1. Hf3TiC2N2 (P-6m2): SevenNet-l3i5 (machine-learned potential) Hill shear modulus 114.2 GPa, aggregate Young's modulus Y (VRH) 293.0 GPa, stiffness matrix element C11 386.2 GPa, stiffness matrix element C12 143.2 GPa, stiffness matrix element C13 122.8 GPa, stiffness matrix element C33 473.4 GPa
2. triclinic ordered SrMo₀.₅W₀.₅O₃ (P-1): HISS cell volume per atom 12.5 A^3/atom